Simulation summary

Experimentally, MnGeN2 (Pna21) has an ordered moment of 3.5 μB (for Mn, 298 K). Within DFT (PBEsol), manganese germanium nitride (P63/mmc) is found to have a single-crystal elastic constant C13 of 126.0 GPa, a single-crystal elastic constant C33 of 515.9 GPa, a single-crystal elastic constant C44 of 99.42 GPa, a maximum local spin moment of 2.193 Bohr magnetons, a ν_VRH of 0.257 and a polycrystalline longitudinal sound velocity of 7.114 km s⁻¹. Co3Pt2Pd5 (P4/mmm) was studied in PET-OMat-S (machine-learned potential), where its volume equals 14 Å^3/atom.